DFT results

Compound & Symmetry & Theory & Remark & Volume [Å³/atom] \\
\hline
TaVFe & #74 & PET-OMat-S (machine-learned potential) & - & 13.9 \\
VWFe2 & P4/mmm & PBEsol & - & 12.0 \\
B$_4$P$_3$N & #44 & LDA & - & 13.9 \\
AcLaTl$_2$TeSe$_3$ & #6 & PBEsol & - & 33.2 \\
ScSbTe & #62 & PET-OMAD-S (machine-learned potential) & - & 24.5 \\
perovskite ZnGeO$_3$ & #62 & SevenNet-0 (machine-learned potential) & - & 9.7 \\
ordered Ta$_{0.5}$Nb$_{0.5}$C & #141 & r2SCAN+SOC & - & 11.2 \\
V$_2$CuNi$_5$ & #65 & PBEsol & doubtful: it relaxed to a cell whose proportions differ from the given one's by over 8% & 10.9 \\